Computed values

formula  space group  system  theory  remark  result
Zr7As4  C2/m  r2SCAN structure, axes b < c < a  LAK  -  ρλ (constant λ, from direction-averaged σ) 29.1 ×10⁻¹⁶ Ω m²
gas-phase dissociation GeF4(OMe2)⁻ (in loosely held pieces) → GeF4⁻ + Me2O  -  -  ωB97M-V//ωB97X-D3(BJ)  not checked against measurements  dissociation energy at 0 K 0.27 eV
F adatom on Ru(0001) precovered with 13.8 Zn atoms per nm²  -  lateral cell area: 1.02 nm²  optB88-vdW//rev-vdW-DF2  the same calculation in rev-vdW-DF2 missed its lab check on clean surfaces; the surface itself rearranges  adsorption energy (negative values indicate binding) -4.76 eV; coverage-induced change in adsorption energy from the clean surface (positive if weaker) -0.50 eV
NiSi2  Fm-3m  free-standing 1.55 nm thick (111) film, 15 atomic layers, both faces Si-terminated and cut 0.78 Å above the next Ni layer, 300 K, current along [10-1]  r²SCAN  not checked against measurements  conductance per unit width in the ballistic limit 9.58 G₀/nm; ballistic conductance per unit area 0.478 ×10¹⁵ S/m²; bulk-normalized ballistic conductance per area 0.866; σ/σ_bulk (same constant τ) 0.808
regular Al-O bond near the interface of amorphous Al2O3 on β-Ga2O3(-201)  -  1.7 Å into the amorphous Al2O3 from interface 1, total charge 0, reaction: among the atoms of Al-O + H2, a step that breaks Al-O and forms Al-H  HSE  one path at one site in one model; an end point may not be fully relaxed; the path dips below its start; not checked against measurements  formation energy of the initial state from the neutral site and gas-phase H2 2.39 eV
tetragonal BaTiO3(001) thin film (space group P4mm) with vanadium (001) top and bottom electrodes shorted together  -  17 cation planes thick, ending in BaO, bcc V strained to fit the film, abrupt single-domain model, polarity named as it started, planes counted from the interface that the polarization points away from  r2SCAN+rVV10  not checked against measurements; the electrode is strained by up to 5.9%; the film lost most of its polarization as it relaxed  layer-resolved out-of-plane cation–anion polar shift (cation layer 13) -0.11 angstrom; layer-resolved out-of-plane cation–anion polar shift (cation layer 14) -0.17 angstrom; layer-resolved out-of-plane cation–anion polar shift (cation layer 15) -0.18 angstrom; layer-resolved out-of-plane cation–anion polar shift (cation layer 16) -0.23 angstrom; layer-resolved out-of-plane cation–anion polar shift (cation layer 17) -0.52 angstrom
reaction CHF2OCH3(g) + e⁻ → CHF2(g) + OCH3⁻(g)  -  parent molecule: difluoromethyl methyl ether  PBE0-D3(BJ)//ωB97X-D3(BJ)  not checked against measurements  thermodynamic threshold energy at 0 K 2.69 eV
γ-InSe  R3m  chlorine interstitial  HSE  a lower state may be missing; a charge may not be stable; a further charge may be stable; this method missed its lab check  most positive stable charge state 1 e; minimum stable charge q_min -1 e
polar o-phase of HfO2 (Pca2₁)  -  coherent (nucleation-free) switching with polar-spacer role reversal, (011) film, +1% biaxial strain  r2SCAN+rVV10  -  mean anion displacement between the two polarization states, relative to the cations 0.556 angstrom; path-averaged Z* per anion -1.93 e
B–La pair (neutral atoms, isolated)  -  unrestricted formalism, lowest electronic state obtained  scalar-relativistic MP2  unlike r2SCAN's  Nα − Nβ at R = 0.15 Å 0.00; Nα − Nβ at R = 2 Å 0.00
monoclinic ZrO2  -  rhenium substituting for zirconium  r2SCAN with HSE06 band edges  -  most positive stable charge state 3 e; minimum stable charge q_min -1 e
NiSi  Pnma  randomly located silicon vacancy defects (V_Si), Si-site fraction 12%, overall site fraction 6.2/100  GGA-PBEsol  many defects may have changed form on relaxing; a cell changed shape, which a film might not allow  theoretical density 6.11 g/cm3; (V − V_perfect)/V_perfect at equal number of lattice sites (uncertainty ≥ 0.5 pp) -4.4 %
InGaZnO4 (amorphous, low density, 5.24 g/cm³)  -  O atom (bonded to 1 In, 2 Ga and 1 Zn; 3.64 Å from the defect) at an O vacancy (charge +2; the missing O was bonded to 2 In and 1 Zn; nearest metals In at 2.0 Å, In at 2.1 Å, Zn at 2.3 Å, Ga at 3.1 Å and Zn at 3.2 Å)  LAK on r2SCAN geometries  such values missed their lab check; a learned potential made the glass; includes a lasting rearrangement of the glass  ¹⁷O quadrupolar coupling constant C_Q 4.48 MHz
gas-phase reaction between RhCl3 and SiH2 yielding the insertion product Rh(SiH2Cl)Cl2  -  -  ωB97X-D3(BJ)  a ground state's spin is unsure  S(products) − S(reactants) at 298 K and 1 bar -141.2 J/(mol K); ZPE correction to ΔH_rxn 17.8 kJ/mol
gas-phase ion-pair formation e⁻ + AlMe2(NHtBu) → AlMe2⁻ + NHtBu⁺ (rearranged) + e⁻  -  -  ωB97M-V//ωB97X-D3(BJ)  not checked against measurements  thermodynamic threshold energy at 0 K 8.45 eV
quartz (SiO2)  P3_221  iron interstitial, charge +2, spin 2, about C1 symmetry, nucleus: O with 2 Si at 1.65 to 1.68 Å and 1 Fe at 2.21 Å, 2.21 Å from the atom with the most spin  r2SCAN on HSE06 geometries  -  e²qQ/h for ¹⁷O 4.70 MHz; Voronoi atomic spin population ρ 0.040 electrons
amorphous Al2O3 with 7.2 OH groups/nm²  -  surface O atom (bonded to H and 2 Al; donating an H bond to Br; 2.4 Å below the adsorbate-free surface's top heavy atom) beside reacted HBr (split into Br (with no bond to the surface) and H (on O)), coverage 0.90 × 10¹⁴ cm⁻²  PBEsol ΔSCF on r2SCAN+rVV10 geometries  its lab check passed, but had no case like this; one small patch, and a learned potential made the glass; the surface is metastable, as it has a lower form; other products may be lower  O 1s core-level binding energy (CLBE, from the surface's pre-adsorption vacuum level, aligned to one measured peak) 537.97 eV; XPS chemical shift of O 1s from the substrate component 1.93 eV
intergranular diffusion of Re along the Σ5 (210)[001] symmetrical tilt boundary in fcc Ir  -  -  GGA-PBEsol  the same calculation in r2SCAN missed its lab check  total activation energy for diffusion along [001] 3.38 eV; total activation energy for diffusion along [1-20] 3.54 eV
non-polar orthorhombic (Pbcn) HfO2 with Si on 3.12% of the cation sites  -  stress-free, one quasi-random Hf31SiO64 cell  HSE06 on r2SCAN+rVV10 geometries  not checked against measurements  energy relative to the polar orthorhombic Pca2_1 phase -17.3 meV per formula unit
surface reaction CH3C(O)2CHC(CH2)O_ads → CH3C(O)2CC(CH2)O_ads + H_ads on single-crystal Rh(211)  -  -  rev-vdW-DF2  -  C-H separation at the saddle point for the dissociating bond 1.57 angstrom; magnitude of the imaginary vibrational wavenumber at the saddle point, slab kept rigid 802 cm^-1; net Bader charge of the adsorbate at the transition state -1.34 e; ZPE(TS) − ZPE(reactant state) -0.17 eV
beta-Si3N4  -  nitrogen vacancy defect complexed with boron substituting for silicon, lowest-energy configuration for each charge state  DD-r2SCAN  not checked against measurements  (2+/0) charge transition level above the VBM 1.65 eV; pressure coefficient of ε(+2/0) − EV -25 meV/GPa; pressure coefficient of the energy separation from the (+2/0) level up to the CBM 39 meV/GPa
gas-phase dissociation SiEt(OMe) → Si(OMe) + C2H5  -  -  CCSD(T)//ωB97X-D3(BJ)  not checked against measurements  0 K bond dissociation energy 2.96 eV
CaCu5-type YCu5  P6/mmm  -  HSE  not checked against measurements  Fermi surface area (both spin channels included) 31.5 Å⁻²; vF (Fermi-surface average) 8.76 ×10⁵ m/s; Fermi-level DOS per atom 0.346 states/(eV atom)
AlMe3 adsorbed on Si(111), with one Cl on each top Si atom  -  coverage 0.87 per nm², reacted: split into AlC2H6Cl (with Cl from the surface, unbound) and CH3 (on Si), 1 Al-C bond opened  r2SCAN+rVV10  not checked against measurements; counts from the monomer, though the vapour can be largely dimers; other products may be lower  reactive adsorption energy relative to the gas-phase molecule (negative = exothermic) -1.47 eV